Calculated properties

r2SCAN+rVV10 gives free-standing monolayer 1H-MoS2 with three empty S columns encircling one ring and one adsorbed Pd atom (adsorbed state, relaxed) a Bader charge of Pd of -0.31 e, a local magnetic moment on the Pd atom from Hirshfeld partitioning of 0.01 μ_B, a total magnetization of 0 μ_B and a d_min(Pd–Mo) of 2.58 Å.

r2SCAN+rVV10 predicts that Pd adatom on free-standing DV-graphene (adsorbed state, relaxed) has a Bader charge of Pd of 0.49 e and a d_min(Pd–C) of 2.01 Å.

r2SCAN+rVV10 predicts that one Pd atom on free-standing pristine hexagonal bilayer SiO2 (where it lands) has a Bader charge of Pd of 0.03 e, a local magnetic moment on the Pd atom from Hirshfeld partitioning of 0.00 μ_B, a total magnetization of 0 μ_B, a d_min(Pd–O) of 3.02 Å and a d_min(Pd–Si) of 3.43 Å.

r2SCAN (VASP) predicts that interstitial Pd at the intrinsic stacking fault on (111) in Si in Fd-3m (charge 0) has a palladium Bader net charge at the most energetically favourable site within the fault of -0.7 e, a minimum Pd–Si separation for the most stable site within the fault of 2.382 Å, a Bader charge of Pd far from the fault of -0.4 e, a shortest Pd–Si bond length far from the fault of 2.449 Å and a relaxation volume Ω_rel in the bulk-like region distant from the fault of 7.8 Å3.

r2SCAN predicts that a palladium-on-titanium substitution in cubic titanium nitride (TiN) in Fm-3m has a Bader charge on Pd of 0.28 e, a local magnetic moment on Pd of 0.0 μ_B, a relaxation volume ΔV_rel of 5.1 Å3 and a d_min(Pd-N) of 2.00 Å.

r2SCAN+rVV10 gives 1T-HfSe2 monolayer, free-standing, with adjacent upper-face and lower-face Se vacancies at minimum separation and one Pd atom (adsorbed state, relaxed) a Bader charge of Pd of -0.90 e, a local magnetic moment on the Pd atom from Hirshfeld partitioning of 0.00 μ_B, a total magnetization of 0 μ_B and a d_min(Pd–Hf) of 2.64 Å.

r2SCAN+rVV10 gives Pd single atom + V_S(top) in free-standing GaS monolayer (as adsorbed, incident from above) a Bader charge of Pd of -0.43 e, a local magnetic moment on the Pd atom from Hirshfeld partitioning of 0.00 μ_B, a total magnetization of 0 μ_B and a d_min(Pd–Ga) of 2.41 Å.

r2SCAN gives interstitial Pd in amorphous Ta4N5 (starting positions at the largest voids, after relaxation, mean over sites) (remark: a learned potential made the glass) a Bader charge of Pd at its equilibrium site of -0.27 e, a Bader volume of Pd at its equilibrium site of 17.7 Å3, a magnetic moment of Pd at its equilibrium site of 0.0 μ_B and a distance from Pd to its nearest neighbor at rest of 2.20 Å.